DFT results

Si (space group Fd-3m), ordered alloy with As on 1 of 8 Si sites, neutral Si7As supercell, space group P-43m, (111)[11-2] shear, all other stress components relaxed | r2SCAN (remark: not checked against measurements; another distortion may set in much earlier; earlier instabilities weren't tested) | ideal shear strength (first peak of the true stress) 7.88 GPa | engineering shear strain at the peak stress 45.5 % | change in the ideal shear strength from the pure host's -16.7 %
aluminum nitride (AlN) (space group P6_3mc), ordered alloy with In on 1 of 8 Al sites, wurtzite, charge-neutral Al7InN8 supercell, space group P3m1, (10-10)[-12-10] shear, other stress components relaxed | r2SCAN (remark: not checked against measurements; earlier instabilities weren't tested) | ideal shear strength (first peak of the true stress) 17.9 GPa | engineering shear strain at the peak stress 22.3 % | change in the ideal shear strength from the pure host's -10.1 %